According to DFT-HSE06, SrMnCoP2 (space group I-4m2) has a lowest zone-center optical phonon frequency (negative if imaginary) of 121.3 1/cm.
At the GAM level, Al₄PAs₂Sb (space group P4̄2m) (-1.2% uniaxial strain along [110]) shows a V/N of 24.4 Å³/atom.